Calculated properties

## amorphous ternary oxide containing gallium and zinc in a mole ratio of 1 to 5, Zn atom (bonded to 3 O and 1 H; to 4 O without the defect; 1.68 Å from the defect) at an O vacancy holding one H (charge +1; as H on metal; the missing O was bonded to 1 Ga and 2 Zn; nearest metals Zn at 1.7 Å, Zn at 1.8 Å, Ga at 2.9 Å, Zn at 3.0 Å and Zn at 3.5 Å)
HSE06 on r2SCAN geometries results
remark: such values missed their lab check; a learned potential made the glass
quadrupole coupling C_Q of ⁶⁷Zn: 49.4 MHz

## amorphous ternary oxide containing gallium and zinc in a mole ratio of 1 to 1, Zn atom (bonded to 4 O at 1.89 to 2.05 Å) (the higher in coupling of 2 such), defect-free, melt-quenched sample 3
LAK on r2SCAN geometries results
remark: such values missed their lab check; a learned potential made the glass; the sign means little, as η is near 1
quadrupole coupling C_Q of ⁶⁷Zn: -21.2 MHz